First-principles data

At the SCAN+rVV10 level, CaGa2Se2Te2 [Cccm] shows an E_form of -0.89 eV per atom.

At the rVV10 level, WMo2Te6 [C2/m] (remark: doubtful: the average over energy may be far from the value at the Fermi level itself, and can even change the other way) shows a density of states N(E) averaged over approximately E_F ± 0.2 eV of 0.594 states/eV per atom.

At the GW (G0W0 from r2SCAN) level, tetragonal Na2SnBrI3 [I4mm] (at p = 1.5 GPa) shows a calculated direct gap E_g,dir of 1.397 eV.

At the r2SCAN+D3(BJ) level, rhombohedral Cu2RhBr6 [R-3] (cell parameters taken from Cu2RhCl6) shows a net spin moment of 0.11 μB/atom.